First-principles data

At the r2SCAN meta-GGA level, a neutral Zn vacancy in Cu₆O₈Zn [Fm3̄m] (Zn-rich conditions) (remark: ends as Cu on Zn's site beside a vacancy of Cu) shows a Δμ_tot of -0.4 μB.
According to r2SCAN meta-GGA, Mn2CuGa4 [I4/mmm] has an elastic anisotropy (universal index) of 28.
At the r2SCAN meta-GGA level, AsGePZn [Cc] shows an RMS atomic displacement (Zn, a axis, 298 K) of 0.098 Å, a √⟨u_b²⟩ of Zn at 298 K of 0.098 Å, a u_rms of Zn along c at 298 K of 0.100 Å, an RMS atomic displacement (Ge, a axis, 298 K) of 0.082 Å, a √⟨u_b²⟩ of Ge at 298 K of 0.083 Å and a u_rms of Ge along c at 298 K of 0.080 Å.
At the r2SCAN meta-GGA level, K₂O₁₂P₄Pb [I4̄] shows a one-dimensional r.m.s. amplitude of vibration of potassium atoms at 0 K of 0.067 Å, a one-dimensional r.m.s. amplitude of vibration of lead atoms at 0 K of 0.036 Å, a one-dimensional r.m.s. amplitude of vibration of phosphorus atoms at 0 K of 0.045 Å and a one-dimensional r.m.s. amplitude of vibration of oxygen atoms at 0 K of 0.064 Å.
At the r2SCAN meta-GGA level, BaGa2SiO6 [C2/c] (at 300 K) shows a Λ_median of heat-carrying phonons of 3.3 nm, a κ-weighted median phonon speed of 2.2 km/s and a median lifetime of heat-carrying phonons of 1.6 ps.
According to r2SCAN + SOC, TiMn2GaC2 [P63/mmc] has a Mn orbital magnetic moment (spin quantization axis along c) of 0.011 μB and a manganese orbital moment m_orb for S ∥ a of 0.017 μB.
According to r2SCAN with HSE06 band edges, interstitial Hf in Sr2Hf3O8 [C2/m] has a (1-/2-) CTL above the VBM of 5.53 eV and a (1-/2-) CTL below the CBM of 0.42 eV.
According to r2SCAN meta-GGA, AgAl₅S₈ [F4̄3m] (remark: signs depend on the cell's orientation) has a r41 Pockels coefficient of -0.22 pm/V.
According to r2SCAN meta-GGA, CuIn₄Pt₂ [R3̄m] has a principal component of the electric field gradient at the platinum site of -14.2 ×10²¹ V/m² and an EFG asymmetry parameter η at the Pt site of 0.00.
At the r2SCAN meta-GGA level, AgBa₄In [P4/mmm] shows a principal component of the electric field gradient at the silver site of 1.75 ×10²¹ V/m², a principal component of the electric field gradient at the indium site of -6.60 ×10²¹ V/m², an unsigned quadrupole coupling constant (QCC) of In of 123 MHz and a highest In NQR frequency of 20.5 MHz.
At the HSE06 hybrid DFT level, BaFeO3 [P63/mmc] shows a maximum absolute local magnetic moment on Fe (atomic-sphere integration) of 3.77 μB.
According to r2SCAN+rVV10, Au-197 Moessbauer spectrometry of AuPrSb₂ [P4/nmm] has an Au Mössbauer ΔE_Q of -0.25 mm/s, a principal component of the electric field gradient at the gold site of -2.32 ×10²¹ V/m² and an EFG asymmetry parameter η at the Au site of 0.00.
According to r2SCAN+rVV10, Ba₈N₂S [C2/m] has a density of states at the Fermi energy of 0.18 per eV per atom and an unrenormalized Sommerfeld coefficient γ_0 of 4.7 mJ/(mol K²).
According to r2SCAN meta-GGA, AlIrRh₆ [P4/mmm] has a principal component of the electric field gradient at the iridium site of 0.11 ×10²¹ V/m², an EFG asymmetry parameter η at the Ir site of 0.00, an unsigned quadrupole coupling constant (QCC) of Ir of 2.16 MHz and a highest Ir NQR frequency of 1.08 MHz.
According to r2SCAN + SOC, Al₃Fe₂Sr [Cmcm] has a magnetic anisotropy constant K of 0.072 MJ/m³ and a magnetic anisotropy ΔE of 0.025 meV per magnetic atom.
According to r2SCAN+rVV10 with HSE06 band edges, a Pm3̄m Ca₃BiN(110)/Pnma Sr₃SiO(100) heterostructure (remark: this method missed its lab check) has a valence band offset of Ca₃BiN with respect to Sr₃SiO of 0.12 eV.
At the r2SCAN meta-GGA level, Nb12PtGa3 [Pmmm] shows a principal component of the electric field gradient at the platinum site of -2.23 ×10²¹ V/m² and an EFG asymmetry parameter η at the Pt site of 0.83.
According to r2SCAN with HSE06 band edges, substitutional La on the Ca site in CaO₆Sr₂W [P2₁/c] (growth conditions most conducive to defect formation) (remark: further charges may be stable) has a defect formation energy at mid-gap of -0.85 eV.
According to r2SCAN+rVV10 with HSE06 band edges, a P3̄1m CdAs₂O₆(101̄0)/I4̄3d Bi₄Ge₃O₁₂(100) heterostructure (remark: this method missed its lab check) has a conduction band offset of CdAs₂O₆ with respect to Bi₄Ge₃O₁₂ of -1.50 eV.
At the r2SCAN + SOC level, perovskite BaS₃Zr [Pnma] (remark: The undoped crystal's own electrons and holes change the coefficient by 10 μV/K or more up to 10¹⁸ per cm³ at 900 K, and the second set's often at heavier doping and lower temperature too. Those values hang on the gap, and on giving electrons and holes the same relaxation time. r2SCAN usually makes a gap too narrow. HSE06 gives these bands a gap of 1.75 eV) shows an intrinsic thermopower at 600 K of -814 uV/K.
At the r2SCAN meta-GGA level, BO₂SeY [Cmc2₁] (at a temperature of 300 K) shows a median heat-carrier speed in the least thermally conductive direction of 2.1 km/s.
According to r2SCAN meta-GGA, Au-197 Moessbauer spectrometry of AuCa₂Pd [P2₁/m] has an Au Mössbauer ΔE_Q of 1.78 mm/s, a principal component of the electric field gradient at the gold site of 16.0 ×10²¹ V/m² and an EFG asymmetry parameter η at the Au site of 0.55.
According to r2SCAN meta-GGA, GePt₅Zn [P4/mmm] has a principal component of the electric field gradient at the germanium site of 0.17 ×10²¹ V/m².
At the r2SCAN+rVV10 level, Cl₁₀In₆Ir [P1̄] shows a principal component of the electric field gradient at the iridium site of 29.2 ×10²¹ V/m², an EFG asymmetry parameter η at the Ir site of 0.11, an unsigned quadrupole coupling constant (QCC) of Ir of 577 MHz and a highest Ir NQR frequency of 289 MHz.